Within r²SCAN, Y₆Si₂Bi [Immm] is found to have a Fermi-level density of states of 0.57 per eV per atom.

Sc₄N [C2/c] was studied in r²SCAN, where its Fermi-level density of states equals 0.84 per eV per atom.